Calculations on N2O* on Cl-precovered Ru(0001), 5.9 Cl nm⁻² (cell cross-section 1.02 nm^2) with rev-vdW-DF2 yield a net atoms-in-molecules (AIM) charge of the adsorbate of -0.12 e, a work-function difference between the surface with and without the adsorbate of 0.00 eV and a highest adsorbate normal-mode frequency (harmonic approximation) of 2302 cm⁻¹.

Calculations on Si3H8 adsorbed on Si-terminated Mo3Si(110) precovered with 3.7 N(CH3)2 per nm² (1.35 nm² cell) with rev-vdW-DF2 (remark: the layer rearranges into a higher form than its reference, and a lower one may exist; an adsorbate has partly split; the search may have missed a lower arrangement of the layer) yield a net atoms-in-molecules (AIM) charge of the adsorbate of -0.59 e, a work-function difference between the surface with and without the adsorbate of 0.54 eV and a highest adsorbate normal-mode frequency (harmonic approximation) of 2150 cm⁻¹.